Simulation summary

| Compound | Case | Method | Remark | Change in Griffith work of interfacial separation per solute atom (Rice-Wang, negative if embrittling), solute kept at the site where cleavage finds it [eV] | Change in work of separation per area, solute retained at the site exposed by cleavage [J m⁻²] |
|---|---|---|---|---|---|
| Ge solute at the Σ13 (31$\bar{4}$0)/[0001] symmetrical tilt grain boundary of hcp Ru | one solute atom per 0.83 nm² | r²SCAN | only its sign was checked against measurements; the host has moments that may be an artifact | -0.99 | -0.19 |